Calculated properties

Within DFT-PBEsol, ZrVSi₄ (space group P2/c, monoclinic) is found to have a calculated band gap of 0.0 eV. Within DFT-PBEsol, Cu₃In₅ (space group Pm, monoclinic) (-1.5% biaxial strain in the (001) plane) is found to have a calculated band gap of 0.0 eV.